Calculated properties

Formula & Symmetry & System & Functional & Calculated band gap [eV] \\
\hline
LaCrC2 & Amm2 & - & HSE06 hybrid DFT & 0.00 \\
CaZnSi & P-6m2, no. 187 & - & DFT (PBEsol) & 0.00 \\
tin ditelluride (SnTe$_{2}$) & P-3m1, no. 164 & - & HSE06 hybrid DFT & 0.00 \\
Mg2Ge5ZnO8 & P4mm & at 0.5 GPa & HSE06 hybrid DFT & 1.29 \\